1. a-SiO2 with a surface OH coverage of 4.1 per nm², reaction O-[C3H9Si]* + WF6 → O-WF5* + [C3H9Si]F at a full inhibitor layer of (dimethylamino)trimethylsilane (bound by SiMe3(NMe2) + H* → SiC3H9* + C2H7N; 2.8 per nm²), less one molecule per cell,, cell footprint 1.45 nm²: r2SCAN+rVV10 (remark: not checked against measurements; one patch of a glass that a learned potential made; the slab has a lower form) ΔE‡ relative to the separated reactants 1.32 eV, activation barrier relative to the adsorbed state 1.72 eV, reaction energy before product desorption, relative to the separated reactants -0.71 eV, ΔE, separated reactants → separated products -0.16 eV